Simulation summary

Compound  System  Theory  Remark  Result
Ir(111) with one fcc-bound O atom per four top-layer Ir atoms (2×2 periodicity)  Cl atom (in AlCl2; bonded to Al) of reacted AlMeCl2 (split into AlCl2 (on Ir and O) and CH3 (on O)), coverage 0.98 per nm²  r2SCAN ΔSCF on r2SCAN+rVV10 geometries  its lab check passed, but had no case like this; other products may be lower  core-level Cl 2p3/2 binding energy (from the Fermi level, calibrated to one measured line) 198.25 eV
hydroxyl-covered anatase TiO2(001) with a terminal OH density of 4.7 × 10¹⁴ cm⁻²  Cl atom (in Cl2Ti; bonded to Ti; accepting an H bond from O; one of 2 alike) of the adsorbed product of the step O-H* + O-TiCl3* → (O)2TiCl2* + HCl (earlier: TiCl4 binds at O-H and loses Cl as HCl), coverage 0.78 per nm²  HSE06 ΔSCF on r2SCAN+rVV10 geometries  its lab check passed, but had no case like this; the real surface's full reconstruction is left out; the product may have lower forms  core-level Cl 2p3/2 binding energy (from the vacuum level of the adsorbate-free surface, calibrated to one measured line) 204.50 eV
bare m-ZrO2(-111) surface  Cl atom (bonded to 2 Zr of the surface) of reacted Cl2 (split into Cl (on O) and Cl (on Zr)), coverage 0.75 per nm²  r2SCAN ΔSCF on r2SCAN+rVV10 geometries  its lab check passed, but had no case like this; other products may be lower  core-level Cl 2p3/2 binding energy (from the vacuum level of the adsorbate-free surface, calibrated to one measured line) 203.23 eV
hydroxylated w-ZnO(0001) with a bridging OH coverage of 5.6 nm⁻²  Cl atom (bonded to Mo, and to Zn of the surface; Cl-Mo 2.69 Å, Cl-surface Zn 2.34 Å) of intact adsorbed MoO2Cl2, coverage 0.92 per nm²  r2SCAN ΔSCF on r2SCAN+rVV10 geometries  its lab check passed, but had no case like this; the slab has an unscreened polarization field; partly dissociated, with a bond stretched by over 18%; the slab's own field lowers the top's lines by roughly 0.2 eV against the substrate's; a bond of the surface opens  core-level Cl 2p3/2 binding energy (from the vacuum level of the adsorbate-free surface, calibrated to one measured line) 201.93 eV
Ru(0001) (clean surface)  Cl atom (bonded to 3 Ru of the surface; one of 4 alike) of reacted SnCl4 (split into Sn (on Ru) and 4 × Cl (on Ru)), coverage 0.99 per nm²  PBEsol ΔSCF on r2SCAN+rVV10 geometries  its lab check passed, but had no case like this; other products may be lower  core-level Cl 2p3/2 binding energy (from the Fermi level, calibrated to one measured line) 198.94 eV
O(2×1)/Mo(110) with threefold-hollow adsorption at θ_O = 0.5  Cl atom (in AlCl2; bonded to Al; Cl-Al 2.12 Å) of reacted AlCl3 (split into AlCl2 (on O) and Cl (on Mo)), coverage 0.89 per nm²  RPBE ΔSCF on r2SCAN+rVV10 geometries  its lab check passed, but had no case like this; other products may be lower  core-level Cl 2p3/2 binding energy (from the Fermi level, calibrated to one measured line) 199.01 eV
pristine (010) facet of β-phase Ga2O3  Cl atom (bonded to 2 Ga of the surface) of the adsorbed product of the step HfCl4 → HfCl3* + Cl*, coverage 0.73 per nm²  r2SCAN ΔSCF on r2SCAN+rVV10 geometries  its lab check passed, but had no case like this; the surface is metastable, as it has a lower form; the product may have lower forms  core-level Cl 2p3/2 binding energy (from the vacuum level of the adsorbate-free surface, calibrated to one measured line) 205.39 eV
am-InGaZnO4 with a surface OH concentration of 6.9 per nm²  Cl atom (in ClHSi; bonded to Si; accepting an H bond from O) of the adsorbed product of the step O-H* + O-SiHCl2* → (O)2SiHCl* + HCl (earlier: SiHCl3 binds at O-H and loses Cl as HCl), coverage 0.86 per nm²  HSE06 ΔSCF on r2SCAN+rVV10 geometries  its lab check passed, but had no case like this; one small patch, and a learned potential made the glass; the surface is metastable, as it has a lower form; the product may have lower forms  core-level Cl 2p3/2 binding energy (from the vacuum level of the adsorbate-free surface, calibrated to one measured line) 204.54 eV